- La8Sn5P [I-4]: PBEsol density of states within about 0.4 eV of the Fermi level 0.742 states/eV per atom
- Fe₄ScSi₂ [P4₂/mnm]: mTASK density of states within about 0.4 eV of the Fermi level 0.586 states/eV per atom, spin polarisation near the Fermi level -22.86 %, largest spin moment on one atom 2.450 μB
- Ge₈Si₅C₃ [Cm], neutral silicon vacancy (V(Si)) (site 5 of 5), 48-atom host supercell: r2SCAN+rVV10 density of states within about 0.4 eV of the Fermi level 0.192 states/eV per atom
- Ni₄MnCa₂Ge₃ [C222]: r2SCAN (remark: not the ground state) density of states within about 0.4 eV of the Fermi level 0.621 states/eV per atom, spin polarisation near the Fermi level 0.28 %, largest spin moment on one atom 3.882 μB